amorphous InGaZnO4 of low density (5.53 g/cm³), In atom (neighbours O at 2.12, 2.15, 2.26 and 2.28 Å; H at 1.72 Å; nearest metal Zn at 3.24 Å; 1.72 Å from the defect) at interstitial H (charge -1; as H on metal; nearest metals In at 1.7 Å, Ga at 2.9 Å, In at 2.9 Å, Ga at 3.4 Å and Ga at 3.5 Å) by HSE06 ΔSCF on r2SCAN geometries (remark: not checked against measurements; a learned potential made the glass; usually not the lowest form at this charge; includes a lasting rearrangement of the glass; without the cell's charged background, about 0.2 eV higher per unit of positive charge) → In 3d XPS binding energy shift vs. the mean over In atoms in the defect-free film -0.30 eV
m-HfO2(001), clean surface, etch step *HfBr2 + HBr(g) → *HfBr2-Br + H (on 1 O) (HBr splitting its H-Br bond; once the site has reacted with 2 HBr), 1.06 nm² cell by HSE06-D3(BJ)//r2SCAN+rVV10 (remark: not checked against measurements; other bonds change too; the product isn't quite the equation's; the surface is metastable, as it has a lower form) → energy of reaction, separated reactants to product -1.52 eV
hydroxylated α-Al2O3(0001) surface with 15.3 bridging OH groups per nm², band of the umbrella of SiH3 bonded to O (one mode per cell) at the reacting site after the step O-H* + SiH3(NSi2H6) → O-SiH3* + disilazane, 1.4 nm² cell by r2SCAN+rVV10 (remark: not checked against measurements; the product may have lower forms) → IIR per cell (E ⊥ surface) 96 km/mol
hydrogenated amorphous SiCN with 39 atomic percent hydrogen (simulated as Si36N22C28H54), reaction Si-H + CH3OH → Si-OCH3 + H2 of one molecule with one Si-H bond, at one 1.49 Å bond picked for a low product, with the attacked Si bonded to 1 H, 1 N and 2 C, and the leaving H to 1 Si by r2SCAN+rVV10 (remark: this method missed its lab check on reaction energies; the glass is a bond-switching model) → reaction energy (relative to the gas-phase molecule and pristine glass, by-product in the gas phase, negative if exothermic) -1.27 eV
hydrogen interstitial (H_i) in a-In-Ga-Zn-O with In:Ga:Zn = 4:2:3, mean over samples by DD-PBE0 (remark: a learned potential made the glass; the activation energy is too high, to judge by measurements) → long-range Em from the lowest-energy site in the +1 charge state 1.52 eV
amorphous SiO2 surface with an OH density of 4.1 nm⁻², reaction [C8H11O2Si]* + Ru(tmm)(CO)3 → [C8H11O2Si]Ru(tmm)(CO)2* + CO (Ru(tmm)(CO)3 = tricarbonyl(trimethylenemethane)ruthenium) at a full inhibitor layer of trimethoxy(phenyl)silane (bound by SiPh(OMe)3 + H* → SiC8H11O2* + CH4O; 2.1 per nm²), less one molecule per cell,, 1.45 nm² cell by HSE06-D3(BJ)//r2SCAN+rVV10 (remark: not checked against measurements; an unconfirmed saddle; one patch of a glass that a learned potential made; the reference layer relaxed to a lower form; the slab has a lower form) → ΔE‡ relative to the separated reactants 1.64 eV, ETS − EIS, with the adsorbed state as initial state (IS) 2.48 eV
gaseous MoHCl, name: chlorohydridomolybdenum by CCSD(T)//ωB97X-D3(BJ) (remark: not checked against measurements) → VIE 8.67 eV, adiabatic ionization potential with rearrangement of the cation 8.09 eV, vertical EA 1.13 eV, EA_adiab 1.86 eV, negative-ion vertical detachment energy 2.62 eV
gas-phase dissociative ionization e⁻ + SnMe3(NH2) → SnMe2(NH2) + CH3⁺ + 2 e⁻ by PBE0-D3(BJ)//ωB97X-D3(BJ) (remark: not checked against measurements) → thermochemical threshold at 0 K 12.75 eV
the first intermediate in the aqueous cleavage of the In-As bond of InCl2(H2O)-AsH2 (a cluster model of InAs) by HCl, 3 further explicit waters, etchant at 1 mol/L, its parts already together, a path on which the metal first binds the new group; at this point: with the bond whole and a new group other than water on the metal by ωB97M-V/SMD//B3LYP-D4 → WBI(In–As_leaving) 0.94, central In atomic charge (IAO) 0.91 e, leaving As atom charge (IAO) -0.13 e
W at the coincidence interface of Ru(0001) with β-Si3N4(0001), substituting for Ru 3.0 Å from the interface plane, one solute atom per 1.58 nm², matched at 25:3 surface cells, rotated by 30°, Si3N4 strained by 2.6% and 2.6% by r2SCAN meta-GGA (remark: not checked against measurements; an idealized interface, with no sites tried inside the Si3N4) → segregation energy ΔE_seg from a bulk Ru substitutional site (negative if bound) -0.38 eV
YF3(010), ligand transfer F* + SiCl4 → Cl* + SiFCl3, which hands Cl to a top Y atom (originally bonded to 8 F), 1.66 nm² cell by HSE06-D3(BJ)//r2SCAN+rVV10 (remark: not checked against measurements) → adsorption energy of the reactant in the initial state, negative when bound -0.60 eV, overall reaction energy, separated reactants to separated products -0.43 eV, reaction energy before product desorption, relative to the separated reactants -1.00 eV, desorption energy of the volatile product 0.57 eV
zincblende zinc monoselenide, Ru_Zn defect by r2SCAN meta-GGA (remark: this charge state isn't settled) → net atomic charge of Ru from Bader analysis, defect charge state 0 0.48 e
polar orthorhombic (Pca21) HfO2 with Ta on 6.25% of the cation sites and N on 3.12% of the anion sites, stress-free, one quasi-random Hf30Ta2O62N2 cell, lowest unconstrained path found for polarization reversal in 32 formula units by r2SCAN+rVV10 (remark: not checked against measurements) → activation barrier for ferroelectric switching 62.0 meV per formula unit
MeOH adsorbed on Mo(110), with half a layer of O in threefold hollows (2×1), coverage 0.89 per nm², intact by r2SCAN+rVV10 (remark: not checked against measurements) → adsorption energy, defined as E(adsorbate/surface) − E(surface) − E(free adsorbate) -1.02 eV
an interstitial O2 molecule in amorphous In-Ga-Zn oxide (In:Ga:Zn = 3:1:1), at a site beside a void where it rests at charge 0 as a triplet O2 molecule, with O bonded to no metal, and O bonded to no metal by HSE06 (relaxed in HSE06) (remark: a learned potential made the glass; not checked against measurements, and a related check on crystals missed; one site in one model) → (-2/0) thermodynamic transition level below the conduction band edge 0.05 eV, (-1/0) thermodynamic transition level below the conduction band edge 0.07 eV, (-2/-1) thermodynamic transition level below the conduction band edge 0.03 eV
amorphous In2O3, In atom (bonded to 6 O; 3.74 Å from the defect) at interstitial H (charge -1; as H on metal; nearest metals In at 1.9 Å, In at 2.0 Å, In at 2.8 Å, In at 2.8 Å and In at 3.3 Å) by r2SCAN meta-GGA (remark: not checked against measurements; a learned potential made the glass; usually not the lowest form at this charge; without the cell's charged background, about 0.2 eV higher per unit of positive charge; with the core hole its sign may differ) → In 1s binding energy shift in the initial-state approximation, relative to the In mean in the pristine film -0.17 eV, initial-state In 1s core-level binding energy shift relative to the same atom in the defect-free structure -0.10 eV
Si(100) 2×1 with both atoms of every dimer bearing one H, etch step (*Si)SiF3 + HCl(g) → *SiH + SiClF3(g) (HCl breaking the last Si-Si back bond; once the site has reacted with 2 HF), 1.18 nm² cell by transition-state theory on RPBE//r2SCAN+rVV10 (remark: r2SCAN+rVV10 missed its lab check on barriers; a lower path may exist; other bonds change too) → log10 of the rate per vacant site in s⁻¹ for barrier crossing from the gas phase, 1 Torr and 25 °C -32.7, log10 of the rate per vacant site in s⁻¹ for barrier crossing from the gas phase, 1 Torr and 250 °C -17.6, log10 of the rate per vacant site in s⁻¹ for barrier crossing from the gas phase, 1 Torr and 600 °C -9.4
reaction Ru(EtCp)* + O* → Ru(cyclo[C(CHCH3)CHCHCHCH])* + OH* on Ru(0001) by rev-vdW-DF2 (remark: this method missed its lab check; the barrier may be too low, as DFT didn't follow the whole path) → energy barrier measured from the isolated adsorbed reactants 1.49 eV
gas-phase ion-pair dissociation e⁻ + Rh(O)H → RhH⁺ + O⁻ + e⁻ by CCSD(T)//ωB97X-D3(BJ) (remark: not checked against measurements; some of this molecule's thresholds have a large triples correction) → thermochemical threshold at 0 K 10.82 eV
surface reaction CH3N(CH3)CH2CN(CH3)CH3* + O* ⟶ CH3N(CH2)CH2CN(CH3)CH3* + OH* on the Ni(111) slab by rev-vdW-DF2 (remark: close to its periodic image, so may depend on the cell's size) → stretched C-H bond length in the TS geometry (bond breaking) 1.47 angstrom, TS H···O distance (bond formation) 1.22 angstrom, imaginary frequency of the transition state (magnitude, rigid slab) 1479 cm^-1, net QTAIM charge on the adsorbate in the transition state -1.08 e, ΔZPE‡ (forward) -0.19 eV
gas-phase reaction WOCl2 → WCl2 + O by CCSD(T)//PBE0-D3(BJ) (remark: not checked against measurements; a ground state's spin is unsure) → reaction enthalpy ΔrH at T = 298 K 741.1 kJ mol⁻¹
carbon [Fd-3m, cubic], (111) cleavage through a layer of interstitial H, 18.24 H per nm² or 1 per primitive cell of the plane, neutral cell, cut between atomic planes 1.54 Å apart by r2SCAN+rVV10 on r2SCAN geometries (remark: not checked against measurements; the guests by themselves already part the crystal) → change in relaxed cleavage energy per hydrogen atom (energy of segregation from the crystal to the cleaved surface, negative means embrittlement) -3.46 eV, relative change in relaxed W_sep vs. the pure crystal -95.4 %, energy per unit cross-sectional area to cleave into two relaxed surfaces 0.493 J/m²
free pair of neutral molybdenum and lanthanum atoms, lowest electronic state found, positive if the La end is positive by scalar-relativistic r2SCAN → electric dipole moment at an internuclear distance of 0.35 Å -4.30 D, electric dipole moment at an internuclear distance of 0.4 Å -3.83 D, electric dipole moment at an internuclear distance of 0.45 Å -3.43 D, electric dipole moment at an internuclear distance of 0.5 Å -2.22 D, electric dipole moment at an internuclear distance of 0.6 Å -1.36 D, electric dipole moment at an internuclear distance of 0.7 Å -0.92 D
cubic boron monoarsenide, V_B defect, net spin 1 μB at charge -2 and 0 μB at charge -3 by HISS (remark: such values missed their lab check) → lattice relaxation energy in charge state -2, starting from the relaxed structure of charge state -3 0.14 eV, mean number of phonons emitted (Huang–Rhys factor) on relaxing in charge state -2 from the charge -3 geometry 5.3, 1D effective phonon energy ħΩ, charge -2, -2/-3 CCD 26 meV, lattice relaxation energy in charge state -3, starting from the relaxed structure of charge state -2 0.13 eV, mean number of phonons emitted (Huang–Rhys factor) on relaxing in charge state -3 from the charge -2 geometry 5.1, 1D effective phonon energy ħΩ, charge -3, -2/-3 CCD 26 meV